With r2SCAN+rVV10, we obtain for the reaction Ge-Ge + HF → Ge-F + H-Ge of one molecule with one Ge-Ge bond in amorphous phase of GeSe (at one 2.59 Å bond picked for a low transition state, with the attacked Ge bonded to 2 Se and 1 Ge, and the leaving Ge to 3 Se and 1 Ge at angles of 107°, 116° and 122° to the bond, at the transition state) (remark: a learned potential made the glass) a magnitude of the imaginary frequency with all other glass atoms fixed of 228 1/cm, a Ge–Ge distance between the attacked center and the leaving atom of 4.35 angstrom, a r(Ge_attacked–F_molecule) of 2.43 angstrom, a separation between the incoming molecule's F and the transferred H of 0.95 angstrom and a distance d(Ge–H) between the leaving and transferred atoms of 2.78 angstrom.
With r2SCAN+rVV10, we obtain for the reaction Si-C + HBr → Si-Br + H-C of one molecule with one Si-C bond in OSG network (SiCOH) of composition Si32C16O48H32 whose bridging units are 25% CH2 (at the top of the barrier for cleaving one typical 1.85 Å bond between the attacked Si center with 2 O and 2 C ligands and a leaving C connected to 2 H and 2 Si at 109, 109 and 110 degrees to that bond) (remark: the glass is a bond-switching model) a magnitude of the imaginary frequency with all other glass atoms fixed of 75 1/cm, a Si–C distance for the scissile bond (attacked to departing atom) of 2.21 angstrom, a r(Si_attacked–Br_molecule) of 2.73 angstrom, a separation between the incoming molecule's Br and the transferred H of 2.05 angstrom and a distance d(C–H) between the leaving and transferred atoms of 1.17 angstrom.